Crystal; System; Theory; Remark; Vertical charge transition level above the VBM of amorphous Si3N4 (charge +3 → +2) [eV]; Structural relaxation energy after vertical charging, q = +3 to q = +2 [eV]; Vertical charge transition level above the VBM of amorphous Si3N4 (charge +2 → +3) [eV]; Structural relaxation energy after vertical charging, q = +2 to q = +3 [eV]; ΔQ between the relaxed geometries of charge states +3 and +2 [amu^½ Å]
V_N near the SiO2/Si3N4 interface; 3.1 Å from interface 1 in a-Si3N4, coordinated by 3 Si; HSE06; "one site in one model; a metastable level; the glass itself may hold the carrier; this method missed its lab check"; 2.56; 2.01; -0.70; 1.26; 3.1